DFT results

perovskite BaTiO$_3$ with 3 Ba replaced by La and 3 Ti by Al in a supercell of 8 formula units (1 SQS cell, stress = 0) was studied in HSE06 on r2SCAN+rVV10 geometries (remark: not checked against measurements), where its formation energy relative to 0.625 perovskite BaTiO$_3$ + 0.375 perovskite LaAlO$_3$ equals 158.4 meV per formula unit.